With r²SCAN, we obtain for a neutral Te vacancy (site 1 of 2) in Pb8S3SeTe4 [R-3m] (32-atom supercell, referenced to the pure elements) a formation energy of 2.30 eV.
Calculations on a neutral Si vacancy (site 3 of 6) in Si5C [P-4m2] (carbon-rich, 48 atoms/cell) with TM (remark: doubtful: it includes the strain energy of another functional's geometry) yield a formation energy of 2.28 eV.
Calculations on a neutral Ti vacancy in Ti6Al2O [Fm-3m] (36-atom supercell, referenced to the pure elements) with r2SCAN+D3(BJ)-ATM yield a formation energy of 2.67 eV.
With r²SCAN, we obtain for a neutral Co-on-Fe antisite (site 1 of 2) in FeCoNiB3 [Pm] (48-atom supercell, referenced to the pure elements) (remark: doubtful) a formation energy of -0.04 eV.
Calculations on a neutral Zn-on-Zr antisite in ZrAgZn2 [P4/mmm] (32-atom supercell, referenced to the pure elements) with PBEsol yield a formation energy of 0.70 eV.
With r²SCAN, we obtain for a neutral S vacancy in ZnIn2SSe3 [P1] (35-atom cell, from the pure elements) a formation energy of 2.29 eV.
Calculations on a neutral Ca-on-Ba antisite in ordered Ba0.8Ca0.2F2 [I4/m] (30-atom supercell, referenced to the pure elements) with r2SCAN+D3(BJ)-ATM yield a formation energy of 0.29 eV.
With PBEsol, we obtain for a neutral Ir-on-Zn antisite in Ir2ZnGa [Fm-3m] (32-atom cell, from the pure elements) (remark: doubtful) a formation energy of 1.88 eV.